Computed values

According to HSE06, an Al atom (bonded to 4 O at 1.73 to 1.81 Å; 2.1 Å from the defect's centre; 4.0 Å into the amorphous Al2O3 from the interface) at an O vacancy (charge +2; 4.4 Å into the amorphous Al2O3 from the interface) in a stack of a-Al₂O₃/β-Ga₂O₃(2̄01) (remark: one small model of the interface; the glass has partly ordered) has an intrinsic-atomic-orbital (IAO) charge of Al (ground state) of 1.37 e.

At the ωB97M-V/SMD//B3LYP-D4 level, the intermediate formed during Sn–O scission of the SnO₂ model cluster Sn(OH)F₂-OSn(OH)₃ by aqueous HF (3 further explicit waters, etchant at 1 mol/L, a path on which the metal first binds the new group; at this point: with the bond whole and a new group other than water on the metal) shows a Sn-O Wiberg bond order (bond to the leaving group) of 0.42, an intrinsic atomic orbital charge on the central Sn of 2.09 e and an intrinsic atomic orbital charge on the leaving O of -0.85 e.

According to LAK on r2SCAN geometries, a Zn atom (bonded to 4 O at 1.90 to 2.00 Å) in amorphous gallium zinc oxide with an atomic Ga:Zn ratio of 2:1 (defect-free, melt-quenched sample 4) (remark: such values missed their lab check; a learned potential made the glass) has a quadrupole coupling C_Q of ⁶⁷Zn of 16.8 MHz.

According to harmonic transition-state theory on optB88-vdW//rev-vdW-DF2, the Langmuir–Hinshelwood reaction between NH₃* and O* giving NH₂* and OH* on Si-terminated HfSi(210) (axis convention b < c < a) (remark: the same calculation in rev-vdW-DF2 missed its lab check on barriers) has a log10 of the forward rate constant in s⁻¹ (200 °C, per site at unit coverages) of -1.1, a log10 of the forward rate constant in s⁻¹ (300 °C, per site at unit coverages) of 1.2, a log10 of the forward rate constant in s⁻¹ (400 °C, per site at unit coverages) of 2.8 and a log10 of the backward rate constant in s⁻¹ (300 °C, per site at unit coverages) of 8.8.

According to r2SCAN molecular dynamics, the recoil ejection of In from the surface of initially bare amorphous InGaZnO₄, with O replaced by 2 F at 7.7 per nm² (outward normal recoil of In (2 In-O, 4 In-F surface bonds, depth 1.78 Å below the top atom), cell area 1.16 nm², 0 K) (remark: not checked against measurements; may be off, as the trajectory didn't conserve energy well; a learned potential made the glass) has an outward kinetic energy left to the InF3 once it has escaped (estimated after a recoil of 8.822 eV) of 0.35 eV.

At the DD-RSH-CAM level, Ir on Si's site in ZrSiO4 [I41/amd] (remark: spin-orbit coupling matters here, and is left out; less sure for a partly filled d or f shell; an unsure finite-size correction) shows a transition level above valence band (-4/-5) of 6.91 eV and a transition level below conduction band (-4/-5) of 1.08 eV.

At the PBEsol + harmonic transition-state theory on rescaled r2SCAN geometries and vibrations level, Cᵢ diffusion in Re (rhenium) [P6₃/mmc] (along [001], the slowest diffusion direction) (remark: the same calculation in r2SCAN missed its lab check on diffusivities) shows a log10 of the diffusivity in m²/s (100 °C) of -45.1, a log10 of the diffusivity in m²/s (400 °C) of -27.6, a log10 of the diffusivity in m²/s (800 °C) of -19.5, an activation energy of diffusion (Arrhenius slope at 400 °C) of 2.91 eV and a log10 of the diffusion prefactor D0 in m²/s (400 °C) of -5.8.

According to PBEsol, the band of the Si-O stretch of O bonded to Hf and Si (one mode per cell) at the reacting site before the step O-H* + O-Hf(OH)3* → (O)2Hf(OH)2* + H2O (earlier: HfCl4 binds at O-H and loses Cl as HCl, then H2O replaces the grafted group's Cl with OH, releasing HCl (three times)) on amorphous SiO₂ with 4.1 OH/nm² (computational cell 1.5 nm² in area) (remark: one small patch, and a learned potential made the glass) has a mean length of the stretching bonds of 1.588 Å.

At the PBEsol level, Pt_6 on clean TiC(100) (most stable structure located, not reacted with the substrate) (remark: the same calculation in r2SCAN+rVV10 missed its lab check; a larger cell may hold a lower, longer shape; the program warned about an electronic state) shows a binding energy per atom against free atoms (positive if bound) of 5.89 eV.

At the PBEsol + Kubo-Greenwood level, randomly placed Mo atoms on Cu sites in Cu (copper) [Fm3̄m] (2.9 per 100 host sites, ferromagnetic initial configuration, static lattice, directionally averaged, two-current model) (remark: over 15% unsure, as the sampled cells differ; spin mixing could raise it; relaxed without spin) shows a residual resistivity of 40.9 μΩ cm and a residual resistivity per defect concentration of 14 μΩ cm per % of sites.

At the r2SCAN level, Y incorporated on the Hf sublattice adjacent to Zr incorporated on the Hf sublattice in monoclinic hafnium oxide [P2₁/c] (in the q = -1 charge state) shows a Bader charge of O (one atom 3.0 Å from the defect's centre, the lower in value of 2 sorts there) of -1.36 e, a Bader charge of O (one atom 3.0 Å from the defect's centre, the higher in value of 2 sorts there) of -1.30 e, a Bader charge of O (one atom 3.3 Å from the defect's centre) of -1.37 e, a Bader charge of O (mean over 2 atoms 3.8 Å from the defect's centre) of -1.36 e, a Bader charge of O (one atom 4.1 Å from the defect's centre) of -1.36 e and a Bader charge of O (mean over 2 atoms 4.2 Å from the defect's centre) of -1.35 e.

According to ωB97M-V/SMD//B3LYP-D4 with no outer waters, [Co(C₃H₃O₄)(H₂O)₅]²⁺ dissolved in water (octahedral, singlet, ligand bound by 1 carboxyl O, protonated at carboxyl O; ligand, in any protonation state: malonate) has a HOMO energy of -11.172 eV, a LUMO energy (may be a diffuse state) of -1.109 eV, a continuum solvation energy of -907.3 kJ/mol and a dipole moment (about the center of mass) of 11.28 D.

According to ωB97X-D3(BJ), the gas-phase adduct of NiCl₂ with SiH₂Cl₂ preceding the silylation step that forms Ni(SiHCl₂)Cl and HCl (S = 1) has a H-Cl distance (bond that the reaction forms) of 3.00 Å and a H-Cl Mayer bond order (bond that the reaction forms) of 0.00.

According to HSE06 ΔSCF on r2SCAN geometries, Si on Y's site next to a vacancy of O in cubic Y2O3 [Ia-3] (charge +3, on the Y site with 6 O at 2.25 to 2.33 Å, atom: Si with 4 O at 1.67 to 1.69 Å, part of the defect) (remark: such values missed their lab check; the frozen core may make Si's shifts 10 to 20% too large) has a core-level Si 2p binding-energy shift (relative to Si on Y's site at charge +1) of 0.50 eV.

According to rev-vdW-DF2, NO* on Al/Cu-terminated η2-CuAl(001), Miller indices in the b < c < a setting has a zero-point energy change on adsorption of 0.04 eV, a net Bader charge on the adsorbate of -2.19 e, a work function change on adsorption (one adsorbate per 1.23 nm²) of 0.23 eV and a highest harmonic wavenumber of the adsorbate of 674 cm-1.

At the HSE06 ΔSCF on r2SCAN geometries level, Cl incorporated on the C sublattice adjacent to Ti incorporated on the Si sublattice in 4H-silicon carbide (4H polytype, charge +3, on the C site with 4 Si at 1.89 Å and the Si site with 4 C at 1.88 to 1.89 Å, atom: C with 3 Si at 1.85 to 1.89 Å and 1 Ti at 1.96 Å, 2.0 Å from the defect) (remark: such values missed their lab check) shows a core-level C 1s binding-energy shift (relative to the same site in the perfect crystal) of 0.64 eV and a core-level C 1s binding-energy shift (relative to the mean over C's sites in the perfect crystal) of 0.61 eV.